[r²SCAN] Sr3Pd7Si2 (C2/m), neutral Pd vacancy (6-fold site), 36-atom cell: N(E) within ~0.4 eV of EF = 0.408 states/eV per atom
[GGA-PBEsol] cubic Laves phase lanthanum dialuminide (Fd-3m, cubic), neutral N in an interstitial position (N(i)), simulation box of 24 atoms: N(E) within ~0.4 eV of EF = 0.581 states/eV per atom
[r²SCAN] GeSi5C5Sn (Pm, monoclinic): N(E) within ~0.4 eV of EF = 0.072 states/eV per atom
[GGA-PBEsol] Zr8C5N3 (R-3m, rhombohedral): N(E) within ~0.4 eV of EF = 0.242 states/eV per atom, G_Hill = 181.2 GPa, Hill Young's modulus EH = 437.6 GPa, elastic stiffness coefficient c11 = 486.3 GPa, elastic stiffness coefficient c12 = 125.5 GPa, elastic stiffness coefficient c13 = 137.9 GPa
[r²SCAN] Cr5B2Ge (I4/mcm, tetragonal): N(E) within ~0.4 eV of EF = 0.961 states/eV per atom
[r2SCAN+rVV10] CoCuIn2 (P6/mmm): N(E) within ~0.4 eV of EF = 0.359 states/eV per atom, spin polarization P close to the Fermi level = -26.48 %, maximum site-projected spin moment = 1.632 μ_B
[TASK] HfRuPtSi2 (I-4m2, tetragonal), neutral Hf antisite on the Ru site (Hf(Ru)), simulation box of 45 atoms: N(E) within ~0.4 eV of EF = 0.326 states/eV per atom
[DFT-LDA] Ti7Co3 (P63mc, hexagonal), neutral H in an interstitial position (H(i)), simulation box of 40 atoms: N(E) within ~0.4 eV of EF = 1.225 states/eV per atom
[r2SCAN+D3(BJ)-ATM] tetragonal VIr, Rh at the Ir position (Rh(Ir)), sublattice concentration 1/16: N(E) within ~0.4 eV of EF = 1.002 states/eV per atom
[r²SCAN] LaNi2In (Pmma, orthorhombic): N(E) within ~0.4 eV of EF = 0.644 states/eV per atom
[HSE] TiV2Sb (P42/mmc, tetragonal), neutral vanadium antisite on the Ti site, simulation box of 32 atoms: N(E) within ~0.4 eV of EF = 0.743 states/eV per atom
[DFT-LDA] ZrTi6Ge4 (C2/m, monoclinic): N(E) within ~0.4 eV of EF = 0.986 states/eV per atom
[GGA-PBEsol] HfZrVSe6 (R3, rhombohedral) (remark: doubtful): N(E) within ~0.4 eV of EF = 0.467 states/eV per atom
[MS2] Ta2W2Ru (I4/mmm), neutral W vacancy, 25-atom cell: N(E) within ~0.4 eV of EF = 0.607 states/eV per atom
[GGA-PBEsol] TiCrN2 (P-3m1, trigonal), Mn at the Cr position (Mn(Cr)) (site 1 of 2), sublattice concentration 1/12 (remark: not the ground state): N(E) within ~0.4 eV of EF = 0.611 states/eV per atom, spin polarization P close to the Fermi level = 32.08 %, net μ_spin per cell = 26.19 μ_B, maximum site-projected spin moment = 2.333 μ_B
[rMS-RPBEl] Ca4Rh3H12 (Im-3m, cubic), O at the H position (O(H)) (1-fold site), sublattice concentration 1/24: N(E) within ~0.4 eV of EF = 0.095 states/eV per atom
[optPBE-vdW] SrZnGe (P-6m2, hexagonal): N(E) within ~0.4 eV of EF = 0.363 states/eV per atom
[r2SCAN+rVV10] NbW3Se6Te2 (P3m1, trigonal), As at the Te position (As(Te)) (site 1 of 2), sublattice concentration 1/6: N(E) within ~0.4 eV of EF = 0.387 states/eV per atom
[HISS] Pd2AuSi4 (R-3m), Al substituting for Si (7-fold site), 1 in 28: N(E) within ~0.4 eV of EF = 0.249 states/eV per atom
[v2-sregTM] Sc3RhPt3 (R-3, rhombohedral), Au at the Rh position (Au(Rh)) (14-fold site), sublattice concentration 1/4: N(E) within ~0.4 eV of EF = 0.506 states/eV per atom
[r2SCAN+rVV10] dizirconium silicide (I4/mcm, tetragonal), Cr at the Zr position (Cr(Zr)), 25% Cr doping: N(E) within ~0.4 eV of EF = 0.591 states/eV per atom, spin polarization P close to the Fermi level = 22.61 %, net μ_spin per cell = 1.874 μ_B, maximum site-projected spin moment = 3.259 μ_B
[rev-vdW-DF2] La2Pt4CuSi3 (C222, orthorhombic): N(E) within ~0.4 eV of EF = 0.522 states/eV per atom
[HSE] Zr10Si7 (P-31m, trigonal), As at the Si position (As(Si)) (6-fold site), sublattice concentration 1/21: N(E) within ~0.4 eV of EF = 0.426 states/eV per atom
[HSE] VNi6Si (P4/mmm, tetragonal), neutral vanadium antisite on the Ni site (next to 8 Ni, 2 Si and 2 V), simulation box of 32 atoms: N(E) within ~0.4 eV of EF = 0.479 states/eV per atom